DFT results

Compound & Symmetry & Case & Method & Remark & Result \\
\hline
AlBN2 & Pmc21 & Hg substituting for Al, 25% Hg & PBEsol & doubtful: the moment doesn't fit the electron count, so bands are partly filled on this k-mesh & net spin magnetization integrated over the cell 0.787 μB; max. atomic spin moment m$_{s}$ 0.148 μB \\
W2SSe3 & P3m1 & As substituting for Se (site 3 of 3), 8.33% As & LDA & doubtful & net spin magnetization integrated over the cell 0.171 μB; max. atomic spin moment m$_{s}$ 0.018 μB \\
B1 RbBr & - & neutral interstitial Br, cell size N$_{atoms}$ = 32 & PBEsol & - & net spin magnetization integrated over the cell 1 μB; max. atomic spin moment m$_{s}$ 0.277 μB \\
ordered Cd$_{0.5}$Zn$_{0.5}$Sn$_{0.5}$Ge$_{0.5}$O$_{3}$ & R3 & Al substitutional on Sn, 1/4 substitution & PBE & - & net spin magnetization integrated over the cell 1 μB; max. atomic spin moment m$_{s}$ 0.075 μB \\
ZrTi2S6 & P-3m1 & Br substituting for S (site 2 of 3), 16.7% Br & r2SCAN & doubtful & net spin magnetization integrated over the cell 0.248 μB; max. atomic spin moment m$_{s}$ 0.121 μB \\
ZrSn$_{3}$S$_{8}$ & C2/m & Sb substitutional on S (site 3 of 4), x_Sb = 12.5% & HSE06 & doubtful & net spin magnetization integrated over the cell 0.000 μB; max. atomic spin moment m$_{s}$ 0.000 μB \\
GeSiN$_{2}$O & P2$_{1}$ & S substitutional on N (next to 1 Ge and 2 Si), x_S = 25% & PBE+rVV10L & - & net spin magnetization integrated over the cell 0.989 μB; max. atomic spin moment m$_{s}$ 0.277 μB \\
Mg3Zn4S6Se & P1 & neutral Zn vacancy (site 1 of 4), 28-atom cell & PBE & doubtful: the moment doesn't fit the electron count, so bands are partly filled on this k-mesh & net spin magnetization integrated over the cell 0.847 μB; max. atomic spin moment m$_{s}$ 0.324 μB \\
In$_{2}$AlP$_{3}$ & P3m1 & neutral P vacancy defect (next to 3 Al and 1 In), cell size N$_{atoms}$ = 24 & r2SCAN & doubtful: the moment doesn't fit the electron count, so bands are partly filled on this k-mesh & net spin magnetization integrated over the cell 0.775 μB; max. atomic spin moment m$_{s}$ 0.051 μB \\
ordered ZnS$_{0.8}$Se$_{0.2}$ & I$\bar{4}$ & Ga substitutional on Zn (next to 4 S), 1/15 substitution & r2SCAN & - & net spin magnetization integrated over the cell 0.926 μB; max. atomic spin moment m$_{s}$ 0.272 μB \\
Mg$_{6}$O$_{5}$S & P2/m & neutral Mg vacancy defect (site 2 of 4), cell size N$_{atoms}$ = 24 & rVV10 & doubtful: the moment doesn't fit the electron count, so bands are partly filled on this k-mesh & net spin magnetization integrated over the cell 0.985 μB; max. atomic spin moment m$_{s}$ 0.296 μB \\
ordered LiGa$_{0.5}$Al$_{0.5}$O$_{2}$ & C222$_{1}$ & Ti substitutional on Al, x_Ti = 12.5% & PBEsol & doubtful & net spin magnetization integrated over the cell 0.909 μB \\
WSeS & - & As substituting for Se in a sheet, 14.3% As & PBEsol & doubtful & net spin magnetization integrated over the cell 0.321 μB; max. atomic spin moment m$_{s}$ 0.027 μB \\
Sn$_{3}$ZnO$_{4}$ & Pmm2 & Cl substitutional on O (next to 2 Zn), 1/16 substitution & r²SCAN+D3(BJ)-ATM & doubtful & net spin magnetization integrated over the cell 0.111 μB; max. atomic spin moment m$_{s}$ 0.003 μB \\
ordered GaAs$_{0.75}$P$_{0.25}$ & P$\bar{4}$3m & neutral As vacancy defect, cell size N$_{atoms}$ = 32 & rSCAN & doubtful: the moment doesn't fit the electron count, so bands are partly filled on this k-mesh & net spin magnetization integrated over the cell 0.691 μB; max. atomic spin moment m$_{s}$ 0.043 μB \\
CoF$_{2}$ & P4$_{2}$/mnm & Cu substitutional on Co, -1.6% (001) epitaxial strain, dopant fraction 1/8 & r2SCAN & - & net spin magnetization integrated over the cell 22 μB; max. atomic spin moment m$_{s}$ 2.654 μB \\
ordered Sc$_{0.625}$Al$_{0.375}$N & P$\bar{6}$m2 & neutral N vacancy defect (site 2 of 5), cell size N$_{atoms}$ = 48 & LDA & doubtful & net spin magnetization integrated over the cell 0.249 μB; max. atomic spin moment m$_{s}$ 0.014 μB \\
ordered Rb$_{0.5}$K$_{0.5}$NbO$_{3}$ & Amm2 & N substitutional on O (site 4 of 4), x_N = 16.7% & r2SCAN & - & net spin magnetization integrated over the cell 1 μB; max. atomic spin moment m$_{s}$ 0.545 μB \\
YSc$_{3}$AlN$_{5}$ & R3m & C substitutional on N (site 1 of 5), 1/15 substitution & r²SCAN+D3(BJ) & doubtful: the moment doesn't fit the electron count, so bands are partly filled on this k-mesh & net spin magnetization integrated over the cell 0.818 μB; max. atomic spin moment m$_{s}$ 0.362 μB \\
ordered Mg$_{0.5}$Zn$_{0.5}$Al$_{2}$O$_{4}$ & P1 & Sn substitutional on Al (site 4 of 4), 1/8 substitution & r2SCAN & doubtful & net spin magnetization integrated over the cell 0.125 μB; max. atomic spin moment m$_{s}$ 0.043 μB \\
InGa$_{2}$N$_{3}$ & P3m1 & Pb substitutional on In (site 2 of 2), 1/6 substitution & PBE & doubtful & net spin magnetization integrated over the cell 0.125 μB; max. atomic spin moment m$_{s}$ 0.033 μB \\
Mg$_{5}$ZnO$_{6}$ & C2/m & neutral Mg vacancy defect (site 3 of 3), cell size N$_{atoms}$ = 24 & LDA & - & net spin magnetization integrated over the cell 2 μB; max. atomic spin moment m$_{s}$ 0.297 μB \\
Sc$_{2}$Ge$_{2}$Te$_{5}$ & P$\bar{3}$m1 & neutral Sc vacancy defect, cell size N$_{atoms}$ = 36 & PBE & doubtful: the moment doesn't fit the electron count, so bands are partly filled on this k-mesh & net spin magnetization integrated over the cell 0.778 μB; max. atomic spin moment m$_{s}$ 0.186 μB \\
CoV2O6 & C2/m & neutral F interstitial, 27-atom cell & PBEsol & doubtful & net spin magnetization integrated over the cell 10 μB \\
NaBaCeAsO6 & F-43m & neutral Na vacancy, 40-atom cell & PBEsol & doubtful & net spin magnetization integrated over the cell 0.284 μB; max. atomic spin moment m$_{s}$ 0.012 μB \\
CaF2 & I4/mmm & neutral Cu interstitial, under +1% of biaxial strain in the (001) plane, 24-atom cell & WC & - & net spin magnetization integrated over the cell 1 μB; max. atomic spin moment m$_{s}$ 0.273 μB \\
scheelite-type AgReO$_{4}$ & - & neutral Ag vacancy defect, cell size N$_{atoms}$ = 48 & SCAN & - & net spin magnetization integrated over the cell 1 μB; max. atomic spin moment m$_{s}$ 0.119 μB \\
ordered Sc$_{0.5}$In$_{0.25}$Al$_{0.25}$N & R$\bar{3}$m & neutral interstitial N, cell size N$_{atoms}$ = 32 & PBEsol & doubtful & net spin magnetization integrated over the cell 0.123 μB; max. atomic spin moment m$_{s}$ 0.033 μB \\
GaBP2 & P-4m2 & Fe substituting for Ga, 1 in 8 & PBE & - & net spin magnetization integrated over the cell 1 μB; max. atomic spin moment m$_{s}$ 1.014 μB \\
InAl2P3 & P3m1 & Si substituting for Al (site 2 of 2), 1 in 8 & B3LYP & doubtful & net spin magnetization integrated over the cell 0.500 μB; max. atomic spin moment m$_{s}$ 0.012 μB \\
TiSiC$_{2}$ & Cm & Sb substitutional on Si (site 4 of 5), x_Sb = 20% & LDA & doubtful & net spin magnetization integrated over the cell 0.003 μB; max. atomic spin moment m$_{s}$ 0.001 μB \\
BaPbTi$_{2}$O$_{6}$ & Pmm2 & N substitutional on O (site 4 of 4), x_N = 8.33% & PBEsol & - & net spin magnetization integrated over the cell 1 μB; max. atomic spin moment m$_{s}$ 0.551 μB \\